Q: What does PET-OMAD-S (machine-learned potential) give for Zn$_{4}$Te$_{3}$S in #8 (ordered, space group P1, 46% unlike pairs)?
A: The formation energy is -0.5 eV/atom.

Task: estimate the PET-OMAD-S (machine-learned potential) result for Sc$_{3}$In$_{2}$N$_{5}$ in #139 (remark: without LO-TO splitting).
Answer: highest zone-center phonon frequency 605 cm-1

Task: estimate the PET-OMat-S (machine-learned potential) result for WC-type hafnium nitride.
Answer: energy relative to the P63/mmc structure 328.7 meV/atom

Task: estimate the DFT (r2SCAN) result for ScLuAl$_{2}$O$_{6}$ in #14 (under 6 GPa).
Answer: longest distance from Al to its first shell of neighbours 1.861 Å and change in volume -3.802 %

Q: What does DFT (r2SCAN) give for aluminum niobate (AlNbO$_{4}$) in #2?
A: The density is 4.212 g/cm³, the mean distance to the nearest neighbour is 1.795 Å, the lattice constant a is 5.128 Å, the lattice constant b is 7.496 Å, the lattice constant c is 7.904 Å and the mean distance from the Al site to its 3 nearest neighbours is 1.772 Å.

Q: What does RPBE give for Al3PAsSb in P3m1?
A: The volume is 25 Å³/atom.

Task: estimate the DFT (PBE) result for B2 TiCu in #221.
Answer: density of states within about 0.2 eV of the Fermi level 1.860 states/eV per atom and mean Fermi velocity 2.022 10⁵ m/s

Task: estimate the DFT (PBEsol) result for CsPbBr$_{2}$I in #74 (Imma ordered phase).
Answer: volume 43 Å³/atom

Q: What does DFT (r2SCAN) give for InAlN2 in Pna21 (+2% uniaxial strain along [010])?
A: The hole mass (harmonic mean over directions) is 0.551 m_e, the energy relative to the unstrained cell is 3.451 meV/atom and the uniaxial stress, positive in tension is 4.470 GPa.

Q: What does DFT (PBEsol) give for KCuNbN2 in P-4m2 (on the lattice of KCuVN2)?
A: The density of states within about 0.2 eV of the Fermi level is 0.475 states/eV per atom.

Q: What does DFT (PBE) give for CsTiBr3 in P63/mmc (+2% uniaxial strain along [1-100])?
A: The density of states within about 0.2 eV of the Fermi level is 0.730 states/eV per atom, the spin polarisation near the Fermi level is 82.65 %, the largest spin moment on one atom is 1.151 μB, the energy relative to the unstrained cell is 0.415 meV/atom and the uniaxial stress, positive in tension is 0.300 GPa.

Task: estimate the DFT (PBEsol) result for CuSbOSe in #160 (under 2 GPa).
Answer: change in volume -2.460 %

Task: estimate the DFT (PBE) result for a two-dimensional crystal of titanium diselenide (TiSe$_{2}$) (+1% equibiaxial in-plane strain).
Answer: work function 5.4 eV

Q: What does PBE+U give for Cr$_{2}$MnAl$_{3}$O$_{9}$ in #4?
A: The formation energy is -2.6 eV/atom.

Task: estimate the DFT (PBEsol) result for Ba$_{2}$SnTiO$_{6}$ in #123 (+1% equibiaxial strain in (110), other strain components zero) (remark: doubtful).
Answer: hole mass (harmonic mean over directions) 1.155 m_e

Q: What does DFT (r2SCAN) give for CaZrFe$_{4}$ in #216?
A: The density of states within about 0.2 eV of the Fermi level is 0.841 states/eV per atom, the spin polarisation near the Fermi level is -27.90 % and the largest spin moment on one atom is 2.342 μB.